Calculated properties

| compound | symmetry | case | method | result |
|---|---|---|---|---|
| Cu<sub>2</sub>Ca<sub>2</sub>Sr | P4/mbm, #127 | - | HSE06 | N(E) within ~0.4 eV of E<sub>F</sub> 0.589 states/eV per atom |
| ZrTiSe2Te2 | Pm | sheet, 2 layers | HSE06+D3(BJ) | theoretical band-gap energy 0.00 eV |